Compound & Space group & System & Theory & Remark & Result \\
\hline
SnHfPb2O6 & Fm-3m & - & AM05 & - & computed energy band gap 2.54 eV \\
GeCN2 & P63/mmc & - & r2SCAN & - & volumetric mass density 3.474 g/cc; mean nearest-neighbor separation 1.522 Å; a-axis length 3.567 Å; c 9.776 Å; Ge-site bond length averaged over the 6 nearest neighbours 2.389 Å \\
Ti3SrBa2O9 & Cm & shear strain of +1.5% between the [001] and [100] directions & optB88-vdW & - & hole effective mass m_h* harmonically averaged over directions 1.203 m_e \\
Ga2Fe2O5 & P-3m1 & moments aligned ferromagnetically & LDA & - & magnetization M 0.91 μB/atom \\
AlB2-type chromium diboride & - & +3% (0001) biaxial strain, out-of-plane dimension fixed & PBEsol+SOC & - & magnetization M 0.24 μB/atom \\
Pd2Co3Fe3 & Fmmm & - & EAM (force field) & - & lowest zone-centre optic mode frequency (negative when imaginary) 77.49 cm^-1 \\
Ga2NAs & R3m & (0001) biaxial strain, ε = +1.6% & PBEsol & - & cell volume per atom 17.1 Å³/atom \\
C2H5N11O2 & P-1 & external pressure of 4.5 GPa & HSE06+D3 & - & computed direct band gap 2.998 eV \\
WAl2 & I4/mmm & - & HSE06 & doubtful: it includes the strain energy of another functional's geometry & ΔH_f 0.07 eV atom⁻¹ \\
Ni3Pt2Mn3Fe8 & Amm2 & - & SevenNet-0 (machine-learned potential) & doubtful: it relaxed to a cell whose proportions differ from the given one's by over 8% & lowest zone-centre optic mode frequency (negative when imaginary) 62.05 cm^-1 \\
Au3Pd4Nb & I4/mmm & - & PET-OMat-S (machine-learned potential) & - & Hill-averaged shear modulus G_H 51.80 GPa; Hill Young's modulus E_H 139.9 GPa; maximum phonon frequency at Γ (simulation cell) 193.8 cm^-1; Poisson's ratio (Hill) 0.351; aggregate compressional wave velocity V_P 4.019 km s⁻¹; transverse elastic wave velocity in the polycrystal 1.928 km s⁻¹ \\
C10H6Cl2N2S2 & P-1 & - & LDA & - & CBM effective mass 1.05 m_e \\